First-principles data

We ran r2SCAN+rVV10 on monoclinic Tl$_{2}$CeBiS$_{4}$ (P2/m) and found that its electron DOS effective mass is 0.64 m_0, its effective density of states in the conduction band at 300 K is 1.3e+19 cm^-3, its CB1–CB2 separation within the CBM spin channel is 0.23 eV, its hole DOS effective mass is 25 m_0, its valence-band effective DOS at 300 K is 3.1e+21 cm^-3 and its separation of the two highest valence bands in the VBM spin channel is 1.06 eV. When C10H16ClNO4 (P21/m) is calculated with r2SCAN+rVV10, the electron DOS effective mass is 6.3 m_0, the effective density of states in the conduction band at 300 K is 4e+20 cm^-3, the energy separation between the two lowest conduction bands is 0.00 eV, the hole effective mass m$_{h}$* is 2.9 m_0, the hole DOS effective mass is 8.7 m_0 and the valence-band effective DOS at 300 K is 6.5e+20 cm^-3. When cubic double perovskite Ba$_{2}$ZnWO$_{6}$ is calculated with r2SCAN meta-GGA, the electron DOS effective mass is 3.6 m_0, the effective density of states in the conduction band at 300 K is 1.7e+20 cm^-3, the energy separation between the two lowest conduction bands is 0.65 eV, the hole effective mass m$_{h}$* is 1.0 m_0, the hole DOS effective mass is 9.6 m_0 and the valence-band effective DOS at 300 K is 7.4e+20 cm^-3. We ran r2SCAN meta-GGA on monoclinic Ca$_{4}$Hf$_{4}$O$_{11}$ (Pm) and found that its electron DOS effective mass is 1.1 m_0, its effective density of states in the conduction band at 300 K is 3e+19 cm^-3, its energy separation between the two lowest conduction bands is 0.29 eV, its hole effective mass m$_{h}$* is 0.67 m_0, its hole DOS effective mass is 0.68 m_0 and its valence-band effective DOS at 300 K is 1.4e+19 cm^-3. When monoclinic NaPb$_{2}$InCl$_{8}$ (P2/m) is calculated with r2SCAN+rVV10, the electron DOS effective mass is 3.2 m_0, the effective density of states in the conduction band at 300 K is 1.5e+20 cm^-3, the energy separation between the two lowest conduction bands is 1.19 eV, the hole effective mass m$_{h}$* is 1.0 m_0, the hole DOS effective mass is 1.3 m_0 and the valence-band effective DOS at 300 K is 3.8e+19 cm^-3. We ran r2SCAN meta-GGA on triclinic Ti$_{2}$ON$_{2}$ (P1) and found that its electron DOS effective mass is 1.0 m_0, its effective density of states in the conduction band at 300 K is 2.6e+19 cm^-3, its energy separation between the two lowest conduction bands is 0.61 eV, its hole effective mass m$_{h}$* is 1.7 m_0, its hole DOS effective mass is 3.6 m_0 and its valence-band effective DOS at 300 K is 1.7e+20 cm^-3. We ran r2SCAN+rVV10 on Tb(OH)2Br (P21/m) and found that its electron DOS effective mass is 1.0 m_0, its effective density of states in the conduction band at 300 K is 2.7e+19 cm^-3, its energy separation between the two lowest conduction bands is 0.75 eV, its hole effective mass m$_{h}$* is 1.4 m_0, its hole DOS effective mass is 2.3 m_0 and its valence-band effective DOS at 300 K is 8.6e+19 cm^-3. We ran r2SCAN meta-GGA on orthorhombic Sr$_{2}$BN$_{2}$F (Pnma) and found that its electron DOS effective mass is 0.47 m_0, its effective density of states in the conduction band at 300 K is 8e+18 cm^-3, its energy separation between the two lowest conduction bands is 0.59 eV, its hole effective mass m$_{h}$* is 1.4 m_0, its hole DOS effective mass is 1.5 m_0 and its valence-band effective DOS at 300 K is 4.5e+19 cm^-3. We ran r2SCAN+U on monoclinic KMoP$_{2}$O$_{7}$ (P2$_{1}$/c) and found that its electron DOS effective mass is 12 m_0, its effective density of states in the conduction band at 300 K is 1.1e+21 cm^-3, its CB1–CB2 separation within the CBM spin channel is 0.00 eV, its hole DOS effective mass is 18 m_0, its valence-band effective DOS at 300 K is 1.9e+21 cm^-3 and its separation of the two highest valence bands in the VBM spin channel is 0.00 eV. When Y5O4(SeO3)2Br3 (C2/m) is calculated with r2SCAN meta-GGA, the electron DOS effective mass is 3.3 m_0, the effective density of states in the conduction band at 300 K is 1.5e+20 cm^-3, the energy separation between the two lowest conduction bands is 0.21 eV, the hole effective mass m$_{h}$* is 7.2 m_0, the hole DOS effective mass is 9.9 m_0 and the valence-band effective DOS at 300 K is 7.8e+20 cm^-3. When orthorhombic KAgPuTe$_{3}$ (Cmcm) is calculated with r2SCAN+rVV10, the electron DOS effective mass is 11 m_0, the effective density of states in the conduction band at 300 K is 8.8e+20 cm^-3, the CB1–CB2 separation within the CBM spin channel is 0.00 eV, the hole effective mass m$_{h}$* is 1.9 m_0, the hole DOS effective mass is 4.1 m_0 and the valence-band effective DOS at 300 K is 2.1e+20 cm^-3. We ran r2SCAN meta-GGA on trigonal CaTiTeO$_{6}$ (P$\bar{3}$1c) and found that its electron DOS effective mass is 1.8 m_0, its effective density of states in the conduction band at 300 K is 6e+19 cm^-3, its energy separation between the two lowest conduction bands is 0.00 eV, its hole effective mass m$_{h}$* is 7.5 m_0, its hole DOS effective mass is 17 m_0 and its valence-band effective DOS at 300 K is 1.8e+21 cm^-3. When La4Ti5Si4O22 (C2/m) is calculated with r2SCAN+U, the electron DOS effective mass is 3.5 m_0, the effective density of states in the conduction band at 300 K is 1.7e+20 cm^-3, the CB1–CB2 separation within the CBM spin channel is 0.34 eV, the separation between the spin-up and spin-down conduction band minima is 0.03 eV, the hole effective mass m$_{h}$* is 1.2 m_0 and the hole DOS effective mass is 2.0 m_0. When orthorhombic Sr$_{2}$Bi$_{2}$O$_{5}$ (Ima2) is calculated with r2SCAN meta-GGA, the electron DOS effective mass is 1.6 m_0, the effective density of states in the conduction band at 300 K is 5e+19 cm^-3, the energy separation between the two lowest conduction bands is 0.40 eV, the hole effective mass m$_{h}$* is 0.54 m_0, the hole DOS effective mass is 0.54 m_0 and the valence-band effective DOS at 300 K is 9.8e+18 cm^-3. When NiAs-type MnSe is calculated with r2SCAN meta-GGA, the electron DOS effective mass is 3.1 m_0, the effective density of states in the conduction band at 300 K is 1.4e+20 cm^-3, the CB1–CB2 separation within the CBM spin channel is 1.04 eV, the hole effective mass m$_{h}$* is 0.39 m_0, the hole DOS effective mass is 0.78 m_0 and the valence-band effective DOS at 300 K is 1.7e+19 cm^-3. When monoclinic Ga$_{2}$VI$_{8}$ (C2/m) is calculated with r2SCAN+U+rVV10, the electron DOS effective mass is 1.0 m_0, the effective density of states in the conduction band at 300 K is 2.6e+19 cm^-3, the CB1–CB2 separation within the CBM spin channel is 0.44 eV, the hole effective mass m$_{h}$* is 6.1 m_0, the hole DOS effective mass is 4.8 m_0 and the valence-band effective DOS at 300 K is 2.6e+20 cm^-3. When trigonal Rb$_{2}$Zr(PO$_{4}$)$_{2}$ (P$\bar{3}$) is calculated with r2SCAN meta-GGA, the electron DOS effective mass is 4.3 m_0, the effective density of states in the conduction band at 300 K is 2.2e+20 cm^-3, the energy separation between the two lowest conduction bands is 0.06 eV, the hole effective mass m$_{h}$* is 14 m_0, the hole DOS effective mass is 20 m_0 and the valence-band effective DOS at 300 K is 2.2e+21 cm^-3. When trigonal Sr$_{3}$Sc$_{2}$IrO$_{9}$ (P$\bar{3}$m1) is calculated with r2SCAN meta-GGA, the electron DOS effective mass is 5.3 m_0, the effective density of states in the conduction band at 300 K is 3.1e+20 cm^-3, the CB1–CB2 separation within the CBM spin channel is 0.16 eV, the hole effective mass m$_{h}$* is 3.1 m_0, the hole DOS effective mass is 4.6 m_0 and the valence-band effective DOS at 300 K is 2.5e+20 cm^-3. When orthorhombic K$_{2}$Au(IO$_{3}$)$_{5}$ (Cmc2$_{1}$) is calculated with r2SCAN meta-GGA, the electron DOS effective mass is 5.2 m_0, the effective density of states in the conduction band at 300 K is 3e+20 cm^-3, the energy separation between the two lowest conduction bands is 0.00 eV, the hole effective mass m$_{h}$* is 5.4 m_0, the hole DOS effective mass is 8.8 m_0 and the valence-band effective DOS at 300 K is 6.6e+20 cm^-3. We ran r2SCAN+U on trigonal MnAmSbO$_{6}$ (P$\bar{3}$1c) and found that its electron DOS effective mass is 2.8 m_0, its effective density of states in the conduction band at 300 K is 1.1e+20 cm^-3, its CB1–CB2 separation within the CBM spin channel is 0.05 eV, its separation between the spin-up and spin-down conduction band minima is 1.22 eV, its hole effective mass m$_{h}$* is 7.2 m_0 and its hole DOS effective mass is 7.0 m_0. We ran r2SCAN meta-GGA on monoclinic Li$_{3}$SmDy$_{2}$S$_{6}$ (C2/m) and found that its electron DOS effective mass is 1.2 m_0, its effective density of states in the conduction band at 300 K is 3.2e+19 cm^-3, its energy separation between the two lowest conduction bands is 0.61 eV, its hole effective mass m$_{h}$* is 0.96 m_0, its hole DOS effective mass is 2.6 m_0 and its valence-band effective DOS at 300 K is 1.1e+20 cm^-3. We ran r2SCAN+rVV10 on anti-Ruddlesden-Popper Ba$_{4}$Sb$_{2}$O and found that its electron DOS effective mass is 0.29 m_0, its effective density of states in the conduction band at 300 K is 3.9e+18 cm^-3, its energy separation between the two lowest conduction bands is 0.43 eV, its hole effective mass m$_{h}$* is 0.37 m_0, its hole DOS effective mass is 1.0 m_0 and its valence-band effective DOS at 300 K is 2.6e+19 cm^-3. When triclinic Ba$_{2}$Sr$_{3}$Nb$_{10}$O$_{30}$ (P1) is calculated with r2SCAN meta-GGA, the electron DOS effective mass is 2.3 m_0, the effective density of states in the conduction band at 300 K is 9e+19 cm^-3, the energy separation between the two lowest conduction bands is 0.07 eV, the hole effective mass m$_{h}$* is 3.0 m_0, the hole DOS effective mass is 4.5 m_0 and the valence-band effective DOS at 300 K is 2.4e+20 cm^-3. We ran r2SCAN+rVV10 on monoclinic Sr$_{5}$CaTe$_{6}$ (C2/m) and found that its electron DOS effective mass is 0.91 m_0, its effective density of states in the conduction band at 300 K is 2.2e+19 cm^-3, its energy separation between the two lowest conduction bands is 0.46 eV, its hole effective mass m$_{h}$* is 0.65 m_0, its hole DOS effective mass is 1.2 m_0 and its valence-band effective DOS at 300 K is 3.5e+19 cm^-3. We ran r2SCAN meta-GGA on Tb2Cu(SO4)2(OH)4 (P21/c) and found that its electron DOS effective mass is 7.9 m_0, its effective density of states in the conduction band at 300 K is 5.5e+20 cm^-3, its CB1–CB2 separation within the CBM spin channel is 3.23 eV, its hole effective mass m$_{h}$* is 11 m_0, its hole DOS effective mass is 7.7 m_0 and its valence-band effective DOS at 300 K is 5.4e+20 cm^-3. We ran r2SCAN meta-GGA on tetragonal LiTb$_{2}$CuO$_{2}$Se$_{2}$ (P$\bar{4}$m2) and found that its electron DOS effective mass is 0.61 m_0, its effective density of states in the conduction band at 300 K is 1.2e+19 cm^-3, its energy separation between the two lowest conduction bands is 0.05 eV, its hole effective mass m$_{h}$* is 1.0 m_0, its hole DOS effective mass is 2.9 m_0 and its valence-band effective DOS at 300 K is 1.2e+20 cm^-3. When trigonal RbInUCl$_{6}$ (P$\bar{3}$1c) is calculated with r2SCAN+U, the electron DOS effective mass is 21 m_0, the effective density of states in the conduction band at 300 K is 2.4e+21 cm^-3, the CB1–CB2 separation within the CBM spin channel is 0.00 eV, the separation between the spin-up and spin-down conduction band minima is 0.89 eV, the hole effective mass m$_{h}$* is 4.5 m_0 and the hole DOS effective mass is 3.1 m_0. We ran r2SCAN meta-GGA on tetragonal Sr$_{2}$MgRhO$_{6}$ (I4/m) and found that its electron DOS effective mass is 1.2 m_0, its effective density of states in the conduction band at 300 K is 3.4e+19 cm^-3, its CB1–CB2 separation within the CBM spin channel is 0.51 eV, its hole effective mass m$_{h}$* is 4.0 m_0, its hole DOS effective mass is 7.1 m_0 and its valence-band effective DOS at 300 K is 4.8e+20 cm^-3. We ran r2SCAN+U on cubic Ba$_{2}$MnTeO$_{6}$ (Fm$\bar{3}$m) and found that its electron DOS effective mass is 0.36 m_0, its effective density of states in the conduction band at 300 K is 5.3e+18 cm^-3, its CB1–CB2 separation within the CBM spin channel is 1.84 eV, its hole effective mass m$_{h}$* is 0.85 m_0, its hole DOS effective mass is 2.0 m_0 and its valence-band effective DOS at 300 K is 7.1e+19 cm^-3. When trigonal CsRu(AsO$_{4}$)$_{2}$ (P$\bar{3}$) is calculated with r2SCAN meta-GGA, the electron DOS effective mass is 11 m_0, the effective density of states in the conduction band at 300 K is 8.8e+20 cm^-3, the CB1–CB2 separation within the CBM spin channel is 0.11 eV, the hole effective mass m$_{h}$* is 7.4 m_0, the hole DOS effective mass is 7.2 m_0 and the valence-band effective DOS at 300 K is 4.8e+20 cm^-3. We ran r2SCAN meta-GGA on monoclinic Na$_{3}$ErSc$_{2}$Se$_{6}$ (C2/m) and found that its electron DOS effective mass is 1.6 m_0, its effective density of states in the conduction band at 300 K is 5.3e+19 cm^-3, its energy separation between the two lowest conduction bands is 0.19 eV, its hole effective mass m$_{h}$* is 0.65 m_0, its hole DOS effective mass is 1.4 m_0 and its valence-band effective DOS at 300 K is 4.1e+19 cm^-3. When rhombohedral Na$_{2}$Sn(OH)$_{6}$ (R$\bar{3}$) is calculated with r2SCAN+rVV10, the electron DOS effective mass is 0.45 m_0, the effective density of states in the conduction band at 300 K is 7.5e+18 cm^-3, the energy separation between the two lowest conduction bands is 4.16 eV, the hole effective mass m$_{h}$* is 8.1 m_0, the hole DOS effective mass is 20 m_0 and the valence-band effective DOS at 300 K is 2.2e+21 cm^-3.